Simulation summary

MACE-MPA-0 (machine-learned potential) predicts that LuMnRuGe₂ (space group #119) has a shear modulus (Hill average) of 42.87 GPa, a Young's modulus (Hill average) of 116.2 GPa, an elastic constant C11 of 160.0 GPa, an elastic constant C12 of 120.3 GPa, an elastic constant C13 of 112.0 GPa and an elastic constant C33 of 207.9 GPa.
SevenNet-l3i5 (machine-learned potential) predicts that CrMo₂C₂ (space group #166) has a shear modulus (Hill average) of 89.98 GPa, a Young's modulus (Hill average) of 245.6 GPa, an elastic constant C11 of 405.1 GPa, an elastic constant C12 of 218.7 GPa, an elastic constant C13 of 259.2 GPa and an elastic constant C33 of 462.2 GPa.
SevenNet-0 (machine-learned potential) predicts that CaTi₂O₅ (space group #2) has a shear modulus (Hill average) of 42.24 GPa, a Young's modulus (Hill average) of 107.3 GPa, a Poisson's ratio (Hill average) of 0.271, a longitudinal speed of sound in a polycrystal of 6.191 km/s, a transverse speed of sound in a polycrystal of 3.472 km/s and an elastic Debye temperature of 492.0 K.
rev-vdW-DF2 predicts that TeAsI (space group #156) has a shear modulus (Hill average) of 15.58 GPa, a Young's modulus (Hill average) of 38.70 GPa, an elastic constant C11 of 66.64 GPa, an elastic constant C12 of 17.16 GPa and an elastic constant C13 of 12.29 GPa.